First-principles data

SmMgCuAs2 (P3m1), temperature: 300 by DFT-r2SCAN => lattice thermal conductivity in its best direction at 300 K by the Boltzmann equation in r2SCAN 2.21 W/(m K), mean lattice thermal conductivity with one isotope of each element at 300 K by the Boltzmann equation in r2SCAN 1.78 W/(m K), share of the heat-carrying phonons' scattering that is by four-phonon collisions at 300 K by the Boltzmann equation in r2SCAN 21 %, free path beyond which half of the heat is carried at 300 K by the Boltzmann equation in r2SCAN 26.0 nm
K3NaGe4 (Cmcm), temperature: 300 by DFT-r2SCAN => lattice thermal conductivity in its best direction at 300 K by the Boltzmann equation in r2SCAN 0.47 W/(m K), lattice thermal conductivity in its worst direction at 300 K by the Boltzmann equation in r2SCAN 0.29 W/(m K), ratio of the best direction's lattice thermal conductivity to the worst's at 300 K by the Boltzmann equation in r2SCAN 1.62, mean lattice thermal conductivity with one isotope of each element at 300 K by the Boltzmann equation in r2SCAN 0.36 W/(m K), mean width of the phonons, as a share of their frequency, in r2SCAN at 300 K 7.7 %, share of the lattice thermal conductivity that is tunnelling between modes in r2SCAN at 300 K 44 %
altaite (PbTe), temperature: 300 by r2SCAN+rVV10 => lattice thermal conductivity in its best direction at 300 K by the Boltzmann equation in r2SCAN 1.77 W/(m K), mean lattice thermal conductivity with one isotope of each element at 300 K by the Boltzmann equation in r2SCAN 1.77 W/(m K), share of the heat-carrying phonons' scattering that is by four-phonon collisions at 300 K by the Boltzmann equation in r2SCAN 20 %, free path beyond which half of the heat is carried at 300 K by the Boltzmann equation in r2SCAN 4.8 nm, lattice thermal conductivity along a at 300 K by the Boltzmann equation in r2SCAN 1.77 W/(m K), lattice thermal conductivity along b at 300 K by the Boltzmann equation in r2SCAN 1.77 W/(m K) [lab value: thermal conductivity 0.0219 W/(cm K) (cubic, 300 K)]
LuAl(BO3)2 (R-3), temperature: 300, grain: 20 by DFT-r2SCAN => lattice thermal conductivity in its best direction at 300 K by the Boltzmann equation in r2SCAN 13.48 W/(m K), mean lattice thermal conductivity with one isotope of each element at 300 K by the Boltzmann equation in r2SCAN 12.95 W/(m K), share of the heat-carrying phonons' scattering that is by four-phonon collisions at 300 K by the Boltzmann equation in r2SCAN 4 %, free path beyond which half of the heat is carried at 300 K by the Boltzmann equation in r2SCAN 87.6 nm
kesterite Cu2ZnGeS4 (I-4), temperature: 300 by DFT-r2SCAN => lattice thermal conductivity in its best direction at 300 K by the Boltzmann equation in r2SCAN 8.58 W/(m K), mean lattice thermal conductivity with one isotope of each element at 300 K by the Boltzmann equation in r2SCAN 8.64 W/(m K), share of the heat-carrying phonons' scattering that is by four-phonon collisions at 300 K by the Boltzmann equation in r2SCAN 12 %, free path beyond which half of the heat is carried at 300 K by the Boltzmann equation in r2SCAN 160.1 nm
K2TiO3 (Cmcm), temperature: 300 by DFT-r2SCAN => lattice thermal conductivity in its best direction at 300 K by the Boltzmann equation in r2SCAN 4.58 W/(m K), lattice thermal conductivity in r2SCAN at 300 K in the worst direction 1.24 W/(m K), ratio of the lattice thermal conductivity in r2SCAN at 300 K in the best direction to that in the worst 3.7, mean lattice thermal conductivity with one isotope of each element at 300 K by the Boltzmann equation in r2SCAN 2.45 W/(m K), mean width of the phonons, as a share of their frequency, at 300 K by the Boltzmann equation in r2SCAN 6.4 %, free path beyond which half of the heat is carried at 300 K by the Boltzmann equation in r2SCAN 3.0 nm
Tl4Al3Ge3O12Cl (P-43n), temperature: 300 by DFT-r2SCAN => lattice thermal conductivity in its best direction at 300 K by the Boltzmann equation in r2SCAN 0.92 W/(m K), mean lattice thermal conductivity with one isotope of each element at 300 K by the Boltzmann equation in r2SCAN 0.92 W/(m K), share of the heat-carrying phonons' scattering that is by four-phonon collisions at 300 K by the Boltzmann equation in r2SCAN 13 %, free path beyond which half of the heat is carried at 300 K by the Boltzmann equation in r2SCAN 3.0 nm
PbAs2O6 (P-31m), temperature: 300 by DFT-r2SCAN => lattice thermal conductivity in its best direction at 300 K by the Boltzmann equation in r2SCAN 10.47 W/(m K), mean lattice thermal conductivity with one isotope of each element at 300 K by the Boltzmann equation in r2SCAN 8.16 W/(m K), share of the heat-carrying phonons' scattering that is by four-phonon collisions at 300 K by the Boltzmann equation in r2SCAN 7 %, free path beyond which half of the heat is carried at 300 K by the Boltzmann equation in r2SCAN 13.1 nm
cubic YOF (F-43m), temperature: 300, grain: 20 by DFT-r2SCAN => lattice thermal conductivity in its best direction at 300 K by the Boltzmann equation in r2SCAN 13.76 W/(m K), mean lattice thermal conductivity with one isotope of each element at 300 K by the Boltzmann equation in r2SCAN 13.76 W/(m K), share of the heat-carrying phonons' scattering that is by four-phonon collisions at 300 K by the Boltzmann equation in r2SCAN 5 %, free path beyond which half of the heat is carried at 300 K by the Boltzmann equation in r2SCAN 22.0 nm
BiScO3 (Pnma), temperature: 300 by DFT-r2SCAN => lattice thermal conductivity in its best direction at 300 K by the Boltzmann equation in r2SCAN 2.80 W/(m K), lattice thermal conductivity in its worst direction at 300 K by the Boltzmann equation in r2SCAN 2.71 W/(m K), ratio of the best direction's lattice thermal conductivity to the worst's at 300 K by the Boltzmann equation in r2SCAN 1.03, mean lattice thermal conductivity with one isotope of each element at 300 K by the Boltzmann equation in r2SCAN 2.74 W/(m K), mean width of the phonons, as a share of their frequency, in r2SCAN at 300 K 4.1 %, share of the lattice thermal conductivity that is tunnelling between modes in r2SCAN at 300 K 20 %
Ca3AsN (Pnma) by DFT-r2SCAN => lattice thermal conductivity in its best direction at 300 K by the Boltzmann equation in r2SCAN 2.46 W/(m K), free path beyond which half of the heat is carried at 300 K by the Boltzmann equation in r2SCAN 2.7 nm, mean lattice thermal conductivity with one isotope of each element at 300 K by the Boltzmann equation in r2SCAN 2.39 W/(m K), share of the heat-carrying phonons' scattering that is by four-phonon collisions at 300 K by the Boltzmann equation in r2SCAN 14 %
Bi2Te3 (C2/m), temperature: 300 by r2SCAN+rVV10 => lattice thermal conductivity in its best direction at 300 K by the Boltzmann equation in r2SCAN 1.77 W/(m K), lattice thermal conductivity in its worst direction at 300 K by the Boltzmann equation in r2SCAN 0.64 W/(m K), ratio of the best direction's lattice thermal conductivity to the worst's at 300 K by the Boltzmann equation in r2SCAN 2.78, mean lattice thermal conductivity with one isotope of each element at 300 K by the Boltzmann equation in r2SCAN 1.15 W/(m K), mean width of the phonons, as a share of their frequency, at 300 K by the Boltzmann equation in r2SCAN 2.5 %, free path beyond which half of the heat is carried at 300 K by the Boltzmann equation in r2SCAN 24.0 nm
Th2(CN2)N2 (P-3m1), temperature: 300 by DFT-r2SCAN => lattice thermal conductivity in its best direction at 300 K by the Boltzmann equation in r2SCAN 11.23 W/(m K), lattice thermal conductivity in its worst direction at 300 K by the Boltzmann equation in r2SCAN 4.77 W/(m K), ratio of the best direction's lattice thermal conductivity to the worst's at 300 K by the Boltzmann equation in r2SCAN 2.35, mean lattice thermal conductivity with one isotope of each element at 300 K by the Boltzmann equation in r2SCAN 9.08 W/(m K), mean width of the phonons, as a share of their frequency, at 300 K by the Boltzmann equation in r2SCAN 2.3 %, share of the lattice thermal conductivity that is tunnelling between modes at 300 K by the Boltzmann equation in r2SCAN 2 %
delafossite CuRhO2 (R-3m), temperature: 300 by DFT-r2SCAN => lattice thermal conductivity in its best direction at 300 K by the Boltzmann equation in r2SCAN 79.19 W/(m K), lattice thermal conductivity in its worst direction at 300 K by the Boltzmann equation in r2SCAN 78.95 W/(m K), ratio of the best direction's lattice thermal conductivity to the worst's at 300 K by the Boltzmann equation in r2SCAN 1.00, mean lattice thermal conductivity with one isotope of each element at 300 K by the Boltzmann equation in r2SCAN 81.63 W/(m K), mean width of the phonons, as a share of their frequency, at 300 K by the Boltzmann equation in r2SCAN 0.5 %, share of the lattice thermal conductivity that is tunnelling between modes at 300 K by the Boltzmann equation in r2SCAN 0.0 %
Cs2Zn10P3Br13 (Cm), temperature: 300 by r2SCAN+rVV10 => lattice thermal conductivity in its best direction at 300 K by the Boltzmann equation in r2SCAN 0.33 W/(m K), mean lattice thermal conductivity with one isotope of each element at 300 K by the Boltzmann equation in r2SCAN 0.31 W/(m K), share of the heat-carrying phonons' scattering that is by four-phonon collisions at 300 K by the Boltzmann equation in r2SCAN 26 %, free path beyond which half of the heat is carried at 300 K by the Boltzmann equation in r2SCAN 6.9 nm
inverse perovskite Ba3GeO (Pnma), temperature: 300 by r2SCAN+rVV10 => lattice thermal conductivity in its best direction at 300 K by the Boltzmann equation in r2SCAN 1.22 W/(m K), lattice thermal conductivity in its worst direction at 300 K by the Boltzmann equation in r2SCAN 1.12 W/(m K), ratio of the best direction's lattice thermal conductivity to the worst's at 300 K by the Boltzmann equation in r2SCAN 1.08, mean lattice thermal conductivity with one isotope of each element at 300 K by the Boltzmann equation in r2SCAN 1.17 W/(m K), mean width of the phonons, as a share of their frequency, in r2SCAN with dispersion forces at 300 K 5.3 %, share of the lattice thermal conductivity that is tunnelling between modes in r2SCAN with dispersion forces at 300 K 20 %
LiNbO3-type ZnTiO3 (R3c), temperature: 300 by DFT-r2SCAN => lattice thermal conductivity in its best direction at 300 K by the Boltzmann equation in r2SCAN 5.63 W/(m K), lattice thermal conductivity in its worst direction at 300 K by the Boltzmann equation in r2SCAN 5.07 W/(m K), ratio of the best direction's lattice thermal conductivity to the worst's at 300 K by the Boltzmann equation in r2SCAN 1.11, mean lattice thermal conductivity with one isotope of each element at 300 K by the Boltzmann equation in r2SCAN 5.30 W/(m K), mean width of the phonons, as a share of their frequency, at 300 K by the Boltzmann equation in r2SCAN 3.4 %, share of the lattice thermal conductivity that is tunnelling between modes at 300 K by the Boltzmann equation in r2SCAN 11 %
KLaPdO3 (C2/m), temperature: 300 by DFT-r2SCAN => lattice thermal conductivity in its best direction at 300 K by the Boltzmann equation in r2SCAN 5.07 W/(m K), lattice thermal conductivity in r2SCAN at 300 K in the worst direction 1.40 W/(m K), ratio of the lattice thermal conductivity in r2SCAN at 300 K in the best direction to that in the worst 3.6, mean lattice thermal conductivity with one isotope of each element at 300 K by the Boltzmann equation in r2SCAN 3.68 W/(m K), mean width of the phonons, as a share of their frequency, in r2SCAN at 300 K 4.3 %, share of the lattice thermal conductivity that is tunnelling between modes at 300 K by the Boltzmann equation in r2SCAN 8 %
O3-NaScO2, temperature: 300 by DFT-r2SCAN => lattice thermal conductivity in its best direction at 300 K by the Boltzmann equation in r2SCAN 15.41 W/(m K), mean lattice thermal conductivity with one isotope of each element at 300 K by the Boltzmann equation in r2SCAN 12.58 W/(m K), share of the heat-carrying phonons' scattering that is by four-phonon collisions at 300 K by the Boltzmann equation in r2SCAN 9 %, free path beyond which half of the heat is carried at 300 K by the Boltzmann equation in r2SCAN 15.7 nm
Ba2La2MgW2O12 (R-3), temperature: 300 by DFT-r2SCAN => lattice thermal conductivity in its best direction at 300 K by the Boltzmann equation in r2SCAN 2.80 W/(m K), lattice thermal conductivity in r2SCAN at 300 K in the worst direction 1.94 W/(m K), ratio of the lattice thermal conductivity in r2SCAN at 300 K in the best direction to that in the worst 1.4, mean lattice thermal conductivity with one isotope of each element at 300 K by the Boltzmann equation in r2SCAN 2.52 W/(m K), mean width of the phonons, as a share of their frequency, in r2SCAN at 300 K 3.6 %, share of the lattice thermal conductivity that is tunnelling between modes at 300 K by the Boltzmann equation in r2SCAN 17 %
HfTiO4 (P21/c), temperature: 300 by DFT-r2SCAN => lattice thermal conductivity in its best direction at 300 K by the Boltzmann equation in r2SCAN 5.29 W/(m K), mean lattice thermal conductivity with one isotope of each element at 300 K by the Boltzmann equation in r2SCAN 4.68 W/(m K), share of the heat-carrying phonons' scattering that is by four-phonon collisions at 300 K by the Boltzmann equation in r2SCAN 3 %, free path beyond which half of the heat is carried at 300 K by the Boltzmann equation in r2SCAN 33.6 nm
chalcopyrite CuBS2 by DFT-r2SCAN => lattice thermal conductivity in its best direction at 300 K by the Boltzmann equation in r2SCAN 12.77 W/(m K), free path beyond which half of the heat is carried at 300 K by the Boltzmann equation in r2SCAN 227.8 nm, mean lattice thermal conductivity with one isotope of each element at 300 K by the Boltzmann equation in r2SCAN 11.77 W/(m K), share of the heat-carrying phonons' scattering that is by four-phonon collisions at 300 K by the Boltzmann equation in r2SCAN 8 %
Ba4GeTe2 (I-42d), temperature: 300 by DFT-r2SCAN => lattice thermal conductivity in its best direction at 300 K by the Boltzmann equation in r2SCAN 0.67 W/(m K), lattice thermal conductivity in its worst direction at 300 K by the Boltzmann equation in r2SCAN 0.60 W/(m K), ratio of the best direction's lattice thermal conductivity to the worst's at 300 K by the Boltzmann equation in r2SCAN 1.11, mean lattice thermal conductivity with one isotope of each element at 300 K by the Boltzmann equation in r2SCAN 0.65 W/(m K), mean width of the phonons, as a share of their frequency, at 300 K by the Boltzmann equation in r2SCAN 2.6 %, share of the lattice thermal conductivity that is tunnelling between modes at 300 K by the Boltzmann equation in r2SCAN 23 %
TiSiO4 (Cmmm), temperature: 300, grain: 20 by DFT-r2SCAN => lattice thermal conductivity in its best direction at 300 K by the Boltzmann equation in r2SCAN 36.40 W/(m K), mean lattice thermal conductivity with one isotope of each element at 300 K by the Boltzmann equation in r2SCAN 25.34 W/(m K), share of the heat-carrying phonons' scattering that is by four-phonon collisions at 300 K by the Boltzmann equation in r2SCAN 6 %, free path beyond which half of the heat is carried at 300 K by the Boltzmann equation in r2SCAN 30.3 nm
Li2ZnSiO4 (I-42m), temperature: 300 by DFT-r2SCAN => lattice thermal conductivity in its best direction at 300 K by the Boltzmann equation in r2SCAN 22.95 W/(m K), mean lattice thermal conductivity with one isotope of each element at 300 K by the Boltzmann equation in r2SCAN 20.39 W/(m K), share of the heat-carrying phonons' scattering that is by four-phonon collisions at 300 K by the Boltzmann equation in r2SCAN 5 %, free path beyond which half of the heat is carried at 300 K by the Boltzmann equation in r2SCAN 60.6 nm
LaThN2Br (P3m1), temperature: 300 by r2SCAN+rVV10 => lattice thermal conductivity in its best direction at 300 K by the Boltzmann equation in r2SCAN 11.81 W/(m K), lattice thermal conductivity in r2SCAN with dispersion forces at 300 K in the worst direction 2.73 W/(m K), ratio of the lattice thermal conductivity in r2SCAN with dispersion forces at 300 K in the best direction to that in the worst 4.3, mean lattice thermal conductivity with one isotope of each element at 300 K by the Boltzmann equation in r2SCAN 8.86 W/(m K), mean width of the phonons, as a share of their frequency, in r2SCAN with dispersion forces at 300 K 1.1 %, share of the lattice thermal conductivity that is tunnelling between modes at 300 K by the Boltzmann equation in r2SCAN 1 %